Ca2Sn (100) with a NaI (110) overlayer; r2SCAN+rVV10 with HSE06 band edges; band offset VBM(film) − VBM(substrate): -3.27 eV; band offset CBM(film) − CBM(substrate): 0.822 eV
SrTiO3 (100) with a SrHCl (001) overlayer; r2SCAN+rVV10 with HSE06 band edges; band offset VBM(film) − VBM(substrate): -0.564 eV; band offset CBM(film) − CBM(substrate): 1.14 eV
SiO2 (001) [P41212] with a BaS (100) overlayer; r2SCAN+rVV10 with HSE06 band edges; band offset VBM(film) − VBM(substrate): 3.23 eV; band offset CBM(film) − CBM(substrate): -1.26 eV
GaAs (111)B with a BaMg2Sb2 (0001) overlayer; r2SCAN+rVV10 with HSE06 band edges; band offset VBM(film) − VBM(substrate): -0.545 eV; band offset CBM(film) − CBM(substrate): -0.685 eV
Ge (111) with a NiBr2 (0001) overlayer; r2SCAN+rVV10 with HSE06 band edges; band offset VBM(film) − VBM(substrate): -2.13 eV; band offset CBM(film) − CBM(substrate): 0.480 eV
MgTa2O6 (100) with a BaAgP (10-10) overlayer; r2SCAN+rVV10 with HSE06 band edges; band offset VBM(film) − VBM(substrate): 4.03 eV; band offset CBM(film) − CBM(substrate): 0.323 eV
TiO2 (110) [P42/mnm] with a WSe2 (0001) overlayer; r2SCAN+rVV10 with HSE06 band edges; band offset VBM(film) − VBM(substrate): 2.64 eV; band offset CBM(film) − CBM(substrate): 0.682 eV
Pna21 CdP2(100) on I-42d CuInS2(103); r2SCAN+rVV10 with HSE06 band edges; band offset VBM(film) − VBM(substrate): -0.271 eV; band offset CBM(film) − CBM(substrate): 0.658 eV
P3121 Te(10-10) on Fm-3m BaO(100); r2SCAN+rVV10 with HSE06 band edges; band offset VBM(film) − VBM(substrate): 0.903 eV; band offset CBM(film) − CBM(substrate): -1.91 eV
AgCl (110) with an AlInN2 (100) [wurtzite (11-20)] overlayer, fit 3; r2SCAN+rVV10 with HSE06 band edges; band offset VBM(film) − VBM(substrate): 0.800 eV; band offset CBM(film) − CBM(substrate): 0.956 eV
Ge (110) with a SiC2N4 (110) overlayer; r2SCAN+rVV10 with HSE06 band edges; band offset VBM(film) − VBM(substrate): -2.77 eV; band offset CBM(film) − CBM(substrate): 2.13 eV
Sr3As4 (010) with a GaAs (110) overlayer; r2SCAN+rVV10 with HSE06 band edges; band offset VBM(film) − VBM(substrate): -0.0804 eV; band offset CBM(film) − CBM(substrate): 0.0949 eV
Bi2TeO6 (010) with a Rb2Se3 (010) overlayer; r2SCAN+rVV10 with HSE06 band edges; band offset VBM(film) − VBM(substrate): 1.34 eV; band offset CBM(film) − CBM(substrate): -0.0853 eV
F-43m InAs(100) on P63cm YInO3(10-10); r2SCAN+rVV10 with HSE06 band edges; band offset VBM(film) − VBM(substrate): 2.59 eV; band offset CBM(film) − CBM(substrate): -0.691 eV
Ba2ZnN2 (110) with a Sr3P2O8 (01-15) overlayer; r2SCAN+rVV10 with HSE06 band edges; band offset VBM(film) − VBM(substrate): -3.36 eV; band offset CBM(film) − CBM(substrate): 2.99 eV
CuInSe2 (110) with an Ag2O (110) overlayer; r2SCAN+rVV10 with HSE06 band edges; band offset VBM(film) − VBM(substrate): -0.243 eV; band offset CBM(film) − CBM(substrate): 0.0459 eV
AgLaOS (001) with a MgCN2 (01-12) overlayer, fit 2; r2SCAN+rVV10 with HSE06 band edges; band offset VBM(film) − VBM(substrate): -1.37 eV; band offset CBM(film) − CBM(substrate): 1.26 eV
Ba2ZrO4 (001) with a BaGeO3 (001) overlayer; r2SCAN+rVV10 with HSE06 band edges; band offset VBM(film) − VBM(substrate): -1.58 eV; band offset CBM(film) − CBM(substrate): -0.690 eV
Fm-3m K2S(111) on P63/mmc MoTe2(0001); r2SCAN+rVV10 with HSE06 band edges; band offset VBM(film) − VBM(substrate): 0.215 eV; band offset CBM(film) − CBM(substrate): 2.36 eV
Ba2ZnN2 (110) with an AlInAs2 (100) [zincblende (110)] overlayer, fit 2; r2SCAN+rVV10 with HSE06 band edges; band offset VBM(film) − VBM(substrate): 0.487 eV; band offset CBM(film) − CBM(substrate): 0.701 eV
Cmc21 Mg2PN3(100) on C2/m Ga2O3(100); r2SCAN+rVV10 with HSE06 band edges; band offset VBM(film) − VBM(substrate): 2.79 eV; band offset CBM(film) − CBM(substrate): 3.77 eV
WSe2 (0001) with a CuScO2 (10-10) overlayer; r2SCAN+rVV10 with HSE06 band edges; band offset VBM(film) − VBM(substrate): -0.469 eV; band offset CBM(film) − CBM(substrate): 1.77 eV
P-3m1 Ho2O2Se(0001) on P63/mmc MoS2(0001); r2SCAN+rVV10 with HSE06 band edges (remark: 4f levels left out); band offset VBM(film) − VBM(substrate): 0.732 eV; band offset CBM(film) − CBM(substrate): 2.25 eV
tetragonal ZrO2 (001) with a Bi2O2Te (112) overlayer; r2SCAN+rVV10 with HSE06 band edges; band offset VBM(film) − VBM(substrate): 3.77 eV; band offset CBM(film) − CBM(substrate): -1.72 eV